First-principles data

Bi3SbSe2Te4 (Cm, no. 8), (010) surface plane, 6.4 Å film / PET-OMAD-S+D3(BJ) (machine-learned potential) / specific surface energy 0.79 J m-2
hcp Ag (P63/mmc), (0001) surface, 4.7 Å film / WC / specific surface energy 0.96 J m-2 [expt.: Ag (Fm-3m): mean surface energy 1.14 J/m² (crystal-vapour)]
CuNiCo (P3m1, no. 156), (11-20) surface plane, 5.0 Å film / DFT (PBE) / specific surface energy 2.04 J m-2
Pb6SeS5 (C2/m, no. 12), (010) surface plane, 6.4 Å film / optB88-vdW (remark: doubtful: it includes the strain energy of another functional's geometry) / specific surface energy 0.73 J m-2